Computed values

compound & symmetry & case & method & remark & result \\
\hline
CF4 adsorbed on aminated monoclinic HfO2(001), with 3.8 bridging NH2 and 3.8 bridging OH per nm² & - & coverage 0.95 per nm², intact & ωB97M-V//r2SCAN+rVV10 & not checked against measurements; the surface is metastable, as it has a lower form & adsorption energy (negative if bound) -0.30 eV \\
N vacancy with added H and F near the interface of Si3N4 on Si(001) & - & depth in Si = 0.1 Å, relative to interface 1 & HSE06 & one site in one model & net spin moment (charge state +1) 0.00 μB \\
the gas-phase oxidative addition Mo(EtCp)2 + NH3 → MoH(EtCp)2(NH2) & - & - & ωB97X-D3(BJ) & - & reaction entropy at 298 K and 1 bar -179.7 J/(mol K); zero-point contribution to the reaction enthalpy 8.3 kJ/mol \\
structurally rearranged model of a-Si3N4 with F and NH species & - & one impact of a neutral 5 eV H atom, 0° incidence, line of flight 1.77 Å from H located 0.7 Å above the top and 1.30 Å from N located at the top, surface temperature 0 K, depths relative to the host's highest atom, below positive & r2SCAN molecular dynamics & one trajectory, not a mean; a learned potential made the glass & depth of the projectile (at 0.3 fs) -2.86 Å; depth of the projectile (at 2.3 fs) -2.23 Å; depth of the projectile (at 4.4 fs) -1.60 Å; depth of the projectile (at 6.4 fs) -0.97 Å; depth of the projectile (at 8.7 fs) -0.35 Å; depth of the projectile (at 11.4 fs) 0.24 Å \\
the reaction BHOC(CF3)(CHC(CF3)(O))* → hfac* + BH* on Ir(100) & - & hfac: hexafluoroacetylacetonate & optB88-vdW//rev-vdW-DF2 & the same calculation in rev-vdW-DF2 missed its lab check & activation barrier from the adsorbed reactant 0.75 eV \\
TiO2 in the rutile structure with Pb on 1 of the Ti sites and F on 2 of the O sites in 16 formula units & - & energetically most favorable arrangement found, stress-free (C2), referred to the ideal rutile cell with a ≤ b & PBEsol on r2SCAN+rVV10 geometries & not checked against measurements; the rutile cell can't hold a distortion that may lower it & mean Born effective charge of Ti along a 5.88 e; mean Born effective charge of Ti along b 5.88 e; mean Born effective charge of Ti along c 7.17 e; mean Born effective charge of Pb along a 3.33 e; mean Born effective charge of Pb along b 3.33 e; mean Born effective charge of Pb along c 4.38 e \\
perovskite cell of 8 BaTiO3 units with 2 of its barium atoms replaced by lead & - & monoclinic Cm, one special quasirandom structure, stress-free, pseudocubic axes a ≤ b ≤ c & PBEsol & not checked against measurements; includes local shifts around the defects & mean polar displacement of Ti along a 0.066 Å; mean polar displacement of Ti along b 0.066 Å; mean polar displacement of Ti along c 0.168 Å \\
an O vacancy with added H and F near the interface of amorphous Al2O3 on amorphous SiO2 & - & 1.2 Å into the amorphous Al2O3 from interface 1 & r2SCAN & one site in one model; shallow levels aren't counted; includes a wider rearrangement of the stack & stable charge with the Fermi level at the VBM of amorphous Al2O3 2 e; stable charge with the Fermi level at the CBM of amorphous Al2O3 0.00 e \\
zinc-blende CdS & No. 216 & point defect Ir_Cd & G0W0@r2SCAN + r2SCAN relaxation energies & spin-orbit coupling matters here, and is left out; less sure for a partly filled d or f shell; a charge may not be stable; an unsure finite-size correction; not converged with the cell's size; not checked against measurements & transition level above valence band (+3/+2) 0.23 eV \\
amorphous mixed oxide of indium, gallium and zinc in the atomic proportions 2:1:3 & - & O atom (bonded to 1 In, 1 Ga and 1 Zn; 2.83 Å from the defect) at interstitial H (charge -1; as H on metal; nearest metals In at 1.8 Å, Ga at 1.9 Å, Zn at 2.5 Å, Zn at 3.2 Å and In at 3.3 Å) & LAK on r2SCAN geometries & such values missed their lab check; a learned potential made the glass; usually not the lowest form at this charge; includes a lasting rearrangement of the glass & quadrupole coupling C_Q of ¹⁷O 3.97 MHz \\
amorphous In-Ga oxide (In:Ga = 3:1) & - & O atom (neighbours In at 2.06 Å (which has 5 O), In at 2.09 Å (6 O), In at 2.11 Å (5 O)), defect-free, quenched sample 6, 1 eV broadening, energy scale calibrated to ZnO's measured peak & r2SCAN with half a core hole & such values missed their lab check; a learned potential made the glass & onset of the O K-edge absorption (where the cross-section reaches 0.25 Mb) 531.40 eV; centroid of the O K-edge absorption (over 528 to 548 eV) 538.35 eV; peak energy of the O K-edge absorption (1st of 3 peaks) 533.6 eV; peak energy of the O K-edge absorption (2nd of 3 peaks) 536.7 eV; peak energy of the O K-edge absorption (3rd of 3 peaks) 539.0 eV \\
amorphous ternary oxide containing gallium and zinc in a mole ratio of 5 to 1 & - & Ga atom (bonded to 5 O; 3.17 Å from the defect) at interstitial H (charge -1; as a hydroxyl; nearest metals Ga at 2.3 Å, Ga at 2.6 Å, Ga at 2.7 Å, Zn at 3.0 Å and Ga at 3.2 Å) & LAK on r2SCAN geometries & such values missed their lab check; a learned potential made the glass; metals trap two of the electrons; includes a lasting rearrangement of the glass & quadrupole coupling C_Q of ⁷¹Ga 23.2 MHz \\